DFT results

| formula | symmetry | system | method | remark | result |
|---|---|---|---|---|---|
| La2WO6 | P21/c | neutral H interstitial, 36-atom cell | r²SCAN | - | total spin magnetic moment of the cell 1 Bohr magnetons; maximum spin magnetic moment on a single atom 0.397 Bohr magnetons |
| rhombohedral NRhTi₂(112̄0) | R3̄m | 8.7 Å film | MACE-MPA-0 (machine-learned potential) | - | surface energy γ 2.21 J/m2 |
| monoclinic F₂I₂O₆Sn | P2₁ | neutral I vacancy (site 2 of 2), 44-atom cell | r2SCAN+D3(BJ) | - | average outward breathing displacement of the defect's nearest neighbours -0.585 Å; largest displacement of a host atom 1.698 Å |
| trigonal CaO₆Ru₂ | P3̄1m | - | GGA-PBEsol | - | cell length a 5.202 Å; cell length c 4.761 Å; mass density 5.034 g/cc; nearest-neighbor distance averaged over all atoms 1.977 Å; average nearest-neighbor distance around O (CN = 2) 1.925 Å |
| trigonal In₃Rh₂(0001) | P3̄m1 | 10.9 Å film | GGA-PBEsol | - | surface energy γ 1.06 J/m2 |
| SrCuBiSe3 | P21/m | (010) surface, 6.1 Å film | r²SCAN | - | E_vac − E_CBM 3.63 eV |
| MgO₄Ru | - | thin (001)-oriented layer, about 8 Å thick ({101} on the underlying tetragonal axes) | r²SCAN | - | calculated band gap 0.00 eV |
| tetragonal lead diselenide | I4/mcm | substitutional C impurity at the Se site, 6.25% C | revPBE0 | doubtful: the moment doesn't fit the electron count, so bands are partly filled on this k-mesh | total spin magnetic moment of the cell 0.750 Bohr magnetons; maximum spin magnetic moment on a single atom 0.179 Bohr magnetons |
| Y3PtAu2In3 | P-62m | (10-10) surface, 19.9 Å film | r2SCAN+SOC | doubtful | average DOS within approximately ±0.2 eV of the Fermi level 0.559 states/eV per atom |
| monoclinic CuS₃SrY | P2₁/m | - | r2SCAN+D3(BJ) | doubtful: it includes the strain energy of another functional's geometry | ΔE_f -2.02 eV/atom |
| hexagonal AlGdNi | P6̄2m | - | GGA-PBEsol | - | calculated band gap 0.00 eV |
| monoclinic BaBi₂CaLi₂ | C2/m | - | r²SCAN | - | V/N 29.5 Å³/atom |
| YAg2GaAl | P4/nmm | - | optB88-vdW | - | average DOS within approximately ±0.2 eV of the Fermi level 0.547 states/eV per atom |
| Nb2CSSe | - | neutral Se vacancy in a sheet, 35-atom cell | r2SCAN+rVV10+SOC | - | average DOS within approximately ±0.4 eV of the Fermi level 0.289 states/eV per atom |
| monoclinic GeInS₃ | C2/m | two-dimensional structure, 1 layer | HSE06+D3(BJ) | - | calculated band gap 1.74 eV |
| T′-lanthanum cuprate | - | substitutional Se impurity at the Cu site, 1 in 5 | GGA-PBEsol | - | average DOS within approximately ±0.4 eV of the Fermi level 0.197 states/eV per atom |
| Zr2TiC2 | C2/m | neutral Ti vacancy, 30-atom cell, from the pure elements | GGA-PBEsol | - | E_f 4.85 eV |
| orthorhombic AsBaF(110) | Cmcm | 8.5 Å film | GGA-PBEsol | doubtful | average DOS within approximately ±0.2 eV of the Fermi level 0.331 states/eV per atom |
| Rb2TiF5 | P4/mmm | Br substituting for F (2-fold site), 1 in 20 | HSE | - | total spin magnetic moment of the cell 4 Bohr magnetons; maximum spin magnetic moment on a single atom 0.765 Bohr magnetons |
| CdCl₂F₂Rb₂ | - | thin (100)-oriented layer, about 9 Å thick (on the ordered crystal's own axes), with Zn for the outermost Cd | HSE | - | E_vac − E_CBM 1.75 eV |
| orthorhombic Rh₂Ti | Pnma | - | PET-MAD-S 1.6 (machine-learned potential) | - | V/N 14.3 Å³/atom |
| trigonal InNi₈Sc₃ | P3m1 | neutral Ni vacancy (site 1 of 4), 36-atom cell | HSEsol | - | average DOS within approximately ±0.4 eV of the Fermi level 0.464 states/eV per atom |
| orthorhombic AgS₃ScSn(010) | Cmcm | 6.8 Å film | GAM | - | E_vac − E_CBM 3.37 eV |
| orthorhombic AuHS | Aem2 | two-dimensional structure, 1 layer | optB88-vdW | - | calculated band gap 2.19 eV |
| tetragonal AuBaMg₂Pt | I4mm | neutral C interstitial defect, 25-atom cell, from the pure elements | DFT-LDA | doubtful: it includes the strain energy of another functional's geometry | E_f 1.86 eV |
| LaAg4Al2 | - | (100) film, about 10 Å thick (on the ordered crystal's own axes) | MS-B86bl | - | E_vac − E_F 3.70 eV |
| Sc2O | P-3m1 | (11-20) surface, 4.8 Å film | GGA-PBEsol | - | average DOS within approximately ±0.2 eV of the Fermi level 1.247 states/eV per atom |
| tetragonal CdS₂Se₂Zn₃ | P4̄m2 | substitutional N impurity at the S site, 1 in 8 | r²SCAN | - | cell length a 3.926 Å; cell length c 11.33 Å; average bond length at the dopant site (4 nearest neighbors) 2.065 Å; relative change in volume per atom -3.103 % |
| tetragonal AlPd₄Sr₂Zn₃ | P4̄m2 | neutral Pd vacancy (site 1 of 3), 30-atom cell | MGGAC | - | average DOS within approximately ±0.4 eV of the Fermi level 0.391 states/eV per atom |
| tetragonal GeNi₁₄V | P4/mmm | neutral Ge antisite on the Ni site (site 4 of 5), 32-atom cell | HSE | - | total spin magnetic moment of the cell 13.37 Bohr magnetons; maximum spin magnetic moment on a single atom 1.161 Bohr magnetons |
| TaNb2Ag6 | R-3m | - | DFT-LDA | doubtful: it includes the strain energy of another functional's geometry | ΔE_mix vs. P6/mmm NbAg₂ and P6/mmm TaAg₂ -0.036 meV atom⁻¹ |
| tetragonal PdSr₂(100) | I4/mcm | 3.7 Å film | GGA-PBEsol | - | surface energy γ 0.62 J/m2 |